According to DFT (PBE), Ba3SrZr4O12 (barium strontium zirconium oxide) [Pm, no. 6] has an energy of mixing from SrZrO3 and BaZrO3 in the Pnma structure of 7.473 meV/atom.